{"compound": "Si (elemental silicon)", "space_group": "Fd3̄m", "system": "periodically ordered alloy containing 1 Pb_Si per 16 Si lattice sites, Si₁₅Pb (F4̄3m), uncharged cell, pure shear stress on (111) along [112̄], other stresses zero", "method": "r2SCAN", "remark": "on a k-mesh that may miss the band edges", "computed energy gap between the highest occupied and lowest unoccupied states at 0% shear strain (vanishing if the guest species supplies carriers) [eV]": 0.23, "computed energy gap between the highest occupied and lowest unoccupied states at 1.4% shear strain (vanishing if the guest species supplies carriers) [eV]": 0.17, "computed energy gap between the highest occupied and lowest unoccupied states at 3.5% shear strain (vanishing if the guest species supplies carriers) [eV]": 0.09, "computed energy gap between the highest occupied and lowest unoccupied states at 7% shear strain (vanishing if the guest species supplies carriers) [eV]": 0.05, "computed energy gap between the highest occupied and lowest unoccupied states at 10.5% shear strain (vanishing if the guest species supplies carriers) [eV]": 0.00, "computed energy gap between the highest occupied and lowest unoccupied states at 14% shear strain (vanishing if the guest species supplies carriers) [eV]": 0.00}
{"compound": "bare TiN(100)", "system": "reaction Si(nPr)Cl3 → SiC3H7Cl2* + Cl* (Si(nPr)Cl3 = trichloro(propyl)silane), 1.16 nm² cell", "method": "r²SCAN+rVV10", "remark": "its electronic state is in doubt", "QTAIM charge of the reacting Si atom at the transition state [e]": 2.46, "QTAIM charge of the reacting Cl atom at the transition state [e]": -0.78}
{"compound": "bare W(110)", "system": "ordered monolayer of the alkyne C14H26 (R-C≡CH → RCC* + ½ H2, R = dodecyl), 3.54 molecules per nm², 1 per cell", "method": "BEEF-vdW on rev-vdW-DF2 geometries", "remark": "this kind of calculation missed its lab check; such changes were mostly too negative", "ΔWF upon coating [eV]": -0.95}
{"compound": "amorphous Ga2O3", "system": "O atom (bonded to 4 Ga; 2.92 Å from the defect) at an O vacancy holding two H (charge +2; as one H on metal and a hydroxyl; the missing O was bonded to 3 Ga; nearest metals Ga at 1.8 Å, Ga at 1.9 Å, Ga at 2.4 Å, Ga at 3.1 Å and Ga at 3.5 Å)", "method": "HSE06 on r²SCAN geometries", "remark": "such values missed their lab check; a learned potential made the glass", "nuclear quadrupole coupling constant C_Q of ¹⁷O [MHz]": 2.77}
{"compound": "[Al(C₂H₃O₂)(H₂O)₅]2+ (solvent: water)", "system": "octahedral, singlet, ligand bound by 1 carboxyl O; ligand, in any protonation state: acetate", "method": "ωB97M-V/SMD//B3LYP-D4 with no outer waters", "Wiberg bond index (WBI) for Al–O(carboxyl)": 0.46, "lowest Al–OH2 Wiberg bond index": 0.35, "highest Wiberg bond index (WBI) between Al and a coordinated water molecule": 0.39}
{"compound": "bare RuO2(110)", "system": "inhibitor layer of aniline (bound by aniline → C6H6N* + H*), 1.18 nm² cell", "method": "r²SCAN+rVV10", "remark": "this method missed its lab check on layers' densities and losses; another form of the layer is likelier", "reaction energy per newly adsorbed molecule as the surface density rises from 0 to 0.9 molecules/nm² [eV]": -2.38, "reaction energy per newly adsorbed molecule as the surface density rises from 0.9 to 1.7 molecules/nm² [eV]": -2.32, "reaction energy per newly adsorbed molecule as the surface density rises from 1.7 to 2.6 molecules/nm² [eV]": -1.75}
{"compound": "Ce-substituted HfO₂ with the tetragonal P42/nmc structure and an Ce cation fraction of 6.25%", "system": "Hf₃₀Ce₂O₆₄ SQS supercell, one configuration, matched to the polar phase's (001) plane at 0% biaxial strain, own lowest-energy orientation", "method": "LDA", "remark": "the same calculation in r2SCAN+rVV10 missed its lab check; functionals disagree widely", "mean static dielectric constant at fixed strain": 63.3, "out-of-plane static dielectric constant (constant strain, c axis in plane)": 84.0, "smallest principal value of εr^S (static)": 19.3, "intermediate principal value of the clamped static dielectric tensor": 83.2, "largest eigenvalue of the static dielectric tensor at fixed strain": 87.5}
{"compound": "amorphous Al2O3 with 7.2 OH per nm²", "system": "Ge2H6 adsorbed, 1.11 nm² cell", "method": "r²SCAN+rVV10", "remark": "not checked against measurements; includes a surface proton's move; one patch of a glass that a learned potential made; the slab has a lower form", "molecular adsorption energy (negative if bound) [eV]": -0.64}
{"compound": "unsupported (111) nanosheet comprising 5 cationic layers of m-ZrO₂ (P21/c)", "system": "surface cell: 1 × 2, adsorbates: none", "method": "r²SCAN+rVV10", "remark": "not checked against measurements; the k-mesh can miss a band edge", "bulk-referenced electron affinity (average of the two surfaces) [eV]": 3.06}
{"compound": "an extra Mo atom in amorphous SiOCN with 11% H", "system": "charge +1, Fermi level at mid-gap, mean over cells' lowest sites", "method": "r2SCAN", "remark": "not checked against measurements; the glass is a bond-switching model", "formation energy with μ_Mo = E(bulk Mo) [eV]": 3.91, "solution energy with a gas-phase Mo atom as reference [eV]": -1.71}
{"compound": "SiH(GeH₃)F-GeH₃ + CH3C(O)OOH reaction in water (Si-Ge bond oxidation, cluster model of SiGe)", "system": "1 M etchant, +3 explicit H2O, multi-step oxidation", "method": "ωB97M-V/C-PCM//B3LYP-D4", "remark": "this method missed its lab check; the change with temperature is unreliable; ωB97M-V's barriers for Ge and SiGe are far above those from measured etch rates", "log10 k (Eyring, per bond, k in s⁻¹, 80 °C, 1 M etchant)": -2.0}
{"compound": "an extra Cu atom in amorphous ZrO2", "system": "mean over cells' lowest sites", "method": "HSE06 on r²SCAN geometries", "remark": "not checked against measurements; a learned potential made the glass", "(2+/1+) CTL above the VBM [eV]": 2.56}
{"compound": "the reaction CHNH2* → NH2* + CH* on N-terminated ε-TaN(10-11)", "method": "harmonic transition-state theory on r²SCAN+rVV10//rev-vdW-DF2", "remark": "the same calculation in rev-vdW-DF2 missed its lab check on barriers", "log10(kf/s⁻¹) at 200 °C": 9.2, "log10(kf/s⁻¹) at 300 °C": 9.9, "log10(kf/s⁻¹) at 400 °C": 10.4, "log10 of the backward rate constant in site⁻¹ s⁻¹ at 300 °C and unit coverages": -5.7}
{"compound": "CO adsorbed on the Al/Sc-terminated Al₃Sc(111) surface", "method": "detailed balance with unit sticking on optB88-vdW//rev-vdW-DF2", "remark": "the same calculation in rev-vdW-DF2 missed its lab check on binding energies; some starts fell apart, so it may be short-lived", "log10 of the rate constant for desorption in s⁻¹ at 200 °C": 3.5, "log10 of the rate constant for desorption in s⁻¹ at 300 °C": 5.5, "log10 of the rate constant for desorption in s⁻¹ at 400 °C": 6.9}
{"compound": "amorphous In2O3", "system": "O atom (bonded to 3 In at 2.02 to 2.16 Å), defect-free, quenched sample 1", "method": "r2SCAN", "remark": "such values missed their lab check; a learned potential made the glass", "nuclear quadrupole coupling constant C_Q of ¹⁷O [MHz]": 4.58, "electric field gradient asymmetry parameter": 0.18}
{"compound": "gaseous Ru(C11H16)(acac)2 (C11H16 has SMILES CC1=CCC2CC1CC=C2C)", "system": "from the crystal with space group C2/c, 4 formula units per primitive cell", "method": "rev-vdW-DF2", "dipole moment μ [D]": 1.63, "average ruthenium–oxygen bond length [Å]": 2.070, "average ruthenium–carbon bond length [Å]": 2.209}
{"compound": "zinc-blende Ge₀.₅Si₀.₅", "system": "Ta substituting for Ge", "method": "DD-RSH-CAM", "Ta–Si nearest-neighbour bond length for charge +1 [Å]": 2.46, "magnitude of the Ta displacement from its lattice site for defect charge +1 [Å]": 0.83, "Ta–Si nearest-neighbour bond length for charge 0 [Å]": 2.46, "magnitude of the Ta displacement from its lattice site for defect charge 0 [Å]": 0.20, "Ta–Si nearest-neighbour bond length for charge -1 [Å]": 2.45, "magnitude of the Ta displacement from its lattice site for defect charge -1 [Å]": 0.08}
{"compound": "Ta", "space_group": "Im-3m", "system": "Si on Ta's site at the 1/2⟨111⟩ screw dislocation, Burgers vector 1/2⟨111⟩, line along ⟨111⟩, one defect per 8.5 Å of line", "method": "PBEsol", "remark": "the same calculation in r2SCAN missed its lab check", "Eb to the dislocation, positive if attractive [eV]": 0.50}
{"compound": "amorphous In-Ga-Zn oxide (In:Ga:Zn = 4:2:3)", "system": "O atom (bonded to 1 In, 1 Ga and 2 Zn; 3.00 Å from the defect) at an O vacancy (charge +2; the missing O was bonded to 1 In, 1 Ga and 1 Zn; nearest metals Zn at 2.0 Å, Ga at 2.5 Å, In at 2.5 Å, Zn at 3.2 Å and Ga at 3.6 Å)", "method": "r2SCAN", "remark": "not checked against measurements; a learned potential made the glass; without the cell's charged background, about 0.2 eV higher per unit of positive charge; with the core hole its sign may differ", "initial-state O 1s core-level binding energy shift relative to the O average in the defect-free film [eV]": 0.11, "ΔEB(O 1s, initial state) with respect to the same site in the defect-free cell [eV]": 0.24}
{"compound": "clean Cu(111)", "system": "reaction HexSH → C6H13S* + H* (by S-H scission; HexSH = hexanethiol), slab cell with a surface area of 0.88 nm²", "method": "optB88-vdW//r²SCAN+rVV10", "remark": "r2SCAN+rVV10 missed its lab check on barriers", "ΔE‡ relative to the separated reactants [eV]": -0.68}
{"compound": "clean Pt(111)", "system": "reaction HfCl4 → HfCl3* + Cl* at a full inhibitor layer of acetylacetone (enol) (bound by Hacac → C5H7O2* + ½ H2; 2.4 per nm²), less one molecule per cell,, 10 Pa gas pressure, 1.67 nm² cell", "method": "transition-state theory on r²SCAN+rVV10", "remark": "not checked against measurements; from a constrained structure, not a true saddle; with estimated vibrations", "activation energy for reaction out of the adsorbed state from the Arrhenius equation at 250 °C [eV]": 0.41, "base-10 logarithm of the Arrhenius A factor for reaction from the adsorbed precursor state in s⁻¹ at 250 °C": 13.1, "log10 of the forward rate constant from the adsorbed state (s⁻¹) at 250 °C": 9.2, "log10 of the rate constant of the reverse reaction in s⁻¹ at 250 °C": 11.5, "log10 of the one-way (forward) rate per site in s⁻¹ at 250 °C, with no reverse reaction": 4.1}
{"compound": "non-crystalline Si₃N₄ with surface concentrations [NH₂] = 4.3 nm⁻² and [NH] = 4.3 nm⁻²", "system": "etch step (*N)2(*NH)Si(NH2) + HF(g) + HF(g) → (*N)(*NH)SiF(NH2) + *NH + HF(g) (HF breaking the Si-N back bond (to *N), with a second HF as the proton's relay), at the silicon atom originally bound to nitrogen at 1.71, 1.71, 1.81 and 1.85 Å, with the 1.81 Å bond being cleaved, 1.16 nm² slab model", "method": "r²SCAN+rVV10", "remark": "one patch of a glass that a learned potential made; one site of one small amorphous model; the surface is metastable, as it has a lower form", "E_HOMO − E_vac of the slab before reaction [eV]": -4.52, "slab LUMO energy vs. vacuum before the reaction step [eV]": -0.78}
{"compound": "interstitial H in amorphous Ga-Zn oxide (Ga:Zn = 5:1)", "system": "mean over 3 sites with 2 Ga + 1 Zn around the hydroxyl's O", "method": "HSE06", "remark": "a learned potential made the glass; not checked against measurements", "Ea,min (single proton hop to another O, q = +1) [eV]": 0.69}
{"compound": "isolated Mn atom on a suspended pristine GaSe monolayer", "method": "RPBE on r²SCAN+rVV10 geometries", "remark": "the same calculation in r2SCAN+rVV10 missed its lab check", "maximum binding energy over all sites, relative to the free atom (positive = bound) [eV]": 1.34, "saddle-point energy for passing through, measured from the free-atom limit [eV]": -0.01}